DFT results

Calculations on F on O's site next to a vacancy of N in Si2N2O (space group Cmc21) (charge +1, spin 1/2, about C1 symmetry, nucleus: Si with 1 O at 1.61 Å and 2 N at 1.70 to 1.73 Å, with the most spin) with DD-PBE0 on HSE06 geometries (remark: this charge is never the stable one; the isotropic part lacks core polarization) yield an isotropic ²⁹Si hyperfine coupling a of -357 MHz and an axial ²⁹Si hyperfine coupling b (A∥ = a + 2b) of -29.5 MHz.
With PBEsol on HSE06 geometries, we obtain for a defect pair of interstitial C and interstitial C in silicon-I (charge -1, spin 1/2, about Cs symmetry, nucleus: Si with 2 C at 1.78 to 1.86 Å and 3 Si at 2.32 to 2.48 Å, 1.86 Å from the atom with the most spin, mean of 2 alike) (remark: the isotropic part lacks core polarization) an isotropic ²⁹Si hyperfine coupling a of 17.1 MHz and an axial ²⁹Si hyperfine coupling b (A∥ = a + 2b) of -0.44 MHz.
Calculations on Si-site B in β-silicon carbide (3C polytype, charge 0, spin 1/2, about C3v symmetry, nucleus: Si with 4 C at 1.86 to 1.90 Å, 1.86 Å from the atom with the most spin, mean of 3 alike) with r²SCAN on HSE06 geometries (remark: the isotropic part lacks core polarization) yield an isotropic ²⁹Si hyperfine coupling a of 25.9 MHz and an axial ²⁹Si hyperfine coupling b (A∥ = a + 2b) of 0.57 MHz.
With PBEsol on HSE06 geometries, we obtain for a defect pair of a N monovacancy and interstitial H in β-silicon nitride (space group P6₃/m) (charge +1, spin 1/2, on the N site with 3 Si at a mean 1.73 Å, about Cs symmetry, nucleus: Si with 3 N at 1.69 to 1.71 Å, 3.1 Å from the atom with the most spin) (remark: this charge is never the stable one; the isotropic part lacks core polarization) an isotropic ²⁹Si hyperfine coupling a of -221 MHz and an axial ²⁹Si hyperfine coupling b (A∥ = a + 2b) of -18.5 MHz.
Calculations on a defect pair of Si-site B and Si-site Ga in quartz (silica) (space group P3₂21) (charge -1, spin 1/2, about C1 symmetry, nucleus: Si with 4 O at 1.60 to 1.63 Å, 3.17 Å from the atom with the most spin) with PBEsol on HSE06 geometries (remark: the isotropic part lacks core polarization) yield an isotropic ²⁹Si hyperfine coupling a of 2.85 MHz and an axial ²⁹Si hyperfine coupling b (A∥ = a + 2b) of -0.54 MHz.